Simulation summary

DFT-PBEsol run on H2HgSnO4 [Pmc21] finished: volume = 11 Å³ per atom
DFT-PBEsol run on ordered Cd0.25Zn0.75O [P3m1], ε_biax = +1.5% in the (0001) plane finished: strain normal to the (0001) plane = -1.508 %
DFT-PBE run on MoW2Ta2N5 [P3m1] (remark: doubtful: it includes the strain energy of another functional's geometry) finished: energy of formation = -0.5 eV per atom
SCAN run on Ag3Li [I4/mmm], ε_biax = +0.5% in the (001) plane finished: density of states within about 0.2 eV of the Fermi level = 0.278 states/eV per atom, mean Fermi velocity = 11.27 10⁵ m/s
PET-OMAD-S (machine-learned potential) run on Ga4Sb3Bi [P-43m] finished: energy relative to the P-4m2 structure = 0.33 meV/atom
SCAN run on α-MoB2 [P6/mmm] finished: density of states within about 0.2 eV of the Fermi level = 0.472 states/eV per atom, mean Fermi velocity = 6.805 10⁵ m/s
DFT-PBEsol run on FeCo6Pt [P4/mmm], +0.75% biaxial strain in the (110) plane finished: lattice constant a = 3.565 Å, lattice constant c = 7.162 Å, density = 11.03 g/cm³, mean distance to the nearest neighbour = 2.492 Å, shortest distance from Pt to its first shell of neighbours = 2.505 Å, longest distance from Pt to its first shell of neighbours = 2.566 Å
DFT-PBEsol run on HfTi2CrN4 [Pmmm], ε_biax = +2% in the (001) plane finished: density of states within about 0.2 eV of the Fermi level = 0.402 states/eV per atom, spin polarisation near the Fermi level = -5.30 %, largest spin moment on one atom = 1.867 μB, energy relative to the unstrained cell = 13.19 meV/atom, mean in-plane stress, positive in tension = 10.83 GPa
PW91 run on ordered Cd0.75Zn0.25Te [Cm], ε_biax = -1.5% in the (001) plane finished: calculated band gap = 0.7 eV
DFT (LDA) run on Co3PtGe2Si2 [Pm] (remark: doubtful: the average over energy may be far from the value at the Fermi level itself, and can even change the other way) finished: density of states within about 0.2 eV of the Fermi level = 0.412 states/eV per atom
PET-MAD-S 1.6 (machine-learned potential) run on ordered Hf0.125Ti0.875Si [Pm], uniaxial strain ε = -0.8% along [100] finished: energy relative to the unstrained cell = 0.826 meV/atom, uniaxial stress, positive in tension = -2.188 GPa
DFT-PBEsol run on TaFeSn2O6 [Fm-3m] (remark: not the ground state) finished: density of states within about 0.2 eV of the Fermi level = 0.158 states/eV per atom, spin polarisation near the Fermi level = 3.39 %, largest spin moment on one atom = 3.946 μB
DFT-PBE run on CrNaTeS4 [P2/m], under uniaxial strain of -4.5% in the [010] direction, other dimensions fixed finished: mean distance to the nearest neighbour = 2.516 Å, shortest distance from S to its first shell of neighbours = 2.422 Å, longest distance from S to its first shell of neighbours = 2.895 Å
DFT-PBEsol run on SnSi9 [I-4], on the lattice of GeSi9 (remark: doubtful) finished: mean electron mass = 0.25 electron masses
r2SCAN+D3(BJ) run on GaAuTe2 [C2/m] finished: calculated band gap = 0.0 eV
DFT (r2SCAN) run on FeSbSe4, sheet (remark: not the ground state) finished: density of states within about 0.2 eV of the Fermi level = 0.406 states/eV per atom, spin polarisation near the Fermi level = 37.54 %, largest spin moment on one atom = 2.864 μB
DFT-PBE run on V3Zr2N5 [R-3m], under uniaxial strain of -2.25% in the [0001] direction, other dimensions fixed finished: net moment = 0.0 μB per atom
DFT (LDA) run on MgSe2O5 [C2/c] finished: mean electron mass = 1.67 electron masses
DFT (LDA) run on ordered Na2S0.5Se0.5 [P4/mmm] (remark: doubtful) finished: hole mass (harmonic mean over directions) = 0.752 m_e
mBJ run on KBiZr2O6 [P4/mmm] (remark: doubtful) finished: hole mass (harmonic mean over directions) = 2.041 m_e
DFT (LDA) run on ordered Hf0.5Zr0.5Se2 [P4/nbm] finished: volume = 23 Å³ per atom
DFT (LDA) run on WCoCu [P3112] finished: volume = 12 Å³ per atom
DFT (LDA) run on Ga3AsSb2 [P3m1], uniaxial strain ε = +1.2% along [1-100] finished: volume = 26 Å³ per atom
DFT-PBEsol run on WNb3O8 [Immm] finished: lattice constant a = 5.660 Å, lattice constant b = 6.967 Å, lattice constant c = 6.990 Å, density = 7.116 g/cm³, mean distance to the nearest neighbour = 1.998 Å, shortest distance from Nb to its first shell of neighbours = 1.996 Å
SevenNet-l3i5 (machine-learned potential) run on SnW3C [Pm-3m] finished: lowest optical phonon at the zone centre (negative if imaginary) = -50.17 cm⁻¹
DFT-PBEsol run on BeCd5Se6 [P-3m1] finished: density of states within about 0.4 eV of the Fermi level = 0.168 states/eV per atom
hybrid DFT (HSE06) run on Bi2Te3, two-dimensional crystal finished: ionization potential = 5.7 eV
GFN1-xTB (tight binding) run on MoZrS4 [P-6m2], ε_biax = -1.6% in the (0001) plane (remark: doubtful: it relaxed to a cell whose proportions differ from the given one's by over 8%) finished: volume = 19 Å³ per atom
rev-vdW-DF2 run on ordered WS0.75Se0.5Te0.75 [Pm], ε_biax = +1.5% in the (001) plane finished: energy relative to the unstrained cell = 6.187 meV/atom, mean in-plane stress, positive in tension = 2.881 GPa
DFT-PBE run on MoW2S3Se3, two-dimensional crystal, both in-plane lattice constants changed by +1% finished: mean electron mass = 0.39 electron masses
DFT (LDA) run on ordered In0.8Al0.2Sb [R3m] finished: energy of formation = -0.1 eV per atom
GLLB-SC run on ordered Mg0.25Zn0.75S0.75Se0.25 [Pm] finished: mean electron mass = 0.20 electron masses